DFT results

Q: What does the learned potential PET-MAD (on structures that it relaxed and DFT didn't) give for NaInF4 (I4_1/amd) (ion: F, by: vacancy)?
A: The F vacancy migration barrier from a machine-learned potential is 0.04 eV and the F vacancy migration barrier for 3D diffusion (machine-learning potential) is 0.12 eV.

Q: What does the learned potential PET-OMat (on structures that it relaxed and DFT didn't) give for ZrVF6 (Fm-3m) (ion: F, by: vacancy)?
A: The F vacancy migration barrier from a machine-learned potential is 1.00 eV and the F vacancy migration barrier for 3D diffusion (machine-learning potential) is 1.00 eV.